Computed values

S5 Se1 Sn6 (Amm2, No. 38), biaxially strained by -2% in the (001) plane
functional: rev-vdW-DF2
E(ε) − E(0): 7.773 meV atom⁻¹
average in-plane stress (σ<sub>xx</sub> + σ<sub>yy</sub>)/2 (tensile > 0): -2.535 GPa

rock-salt ZrN (Fm-3m), -0.8% uniaxial strain along [110]
functional: SevenNet-l3i5 (machine-learned potential)
E(ε) − E(0): 0.697 meV atom⁻¹
uniaxial normal stress (compression negative): -2.282 GPa